| compound | symmetry | case | functional | calculated band gap [eV] | lab value |
|---|---|---|---|---|---|
| LiZrSe<sub>2</sub> | P-3m1, trigonal | under uniaxial strain of +1.5% in the [0001] direction | HSEsol | 0.00 | - |
| PtGe | C2/m | at 2 GPa | HSE12 | 0.00 | PtGe (B31, Pnma) at ambient pressure: band gap 0 eV (a metal, no gap) |
| CuAlS<sub>2</sub> | P6<sub>3</sub>/mmc, hexagonal | +2.4% axial strain along [11-20] at fixed cross-section | hybrid DFT (HSE06) | 2.45 | unstrained CuAlS2 (chalcopyrite, I-42d): band gap 3.49 eV (300 K, direct, electroreflectance) |
| Mg<sub>2</sub>ZrTiO<sub>6</sub> | C2/m, monoclinic | - | r²SCAN0 | 4.94 | - |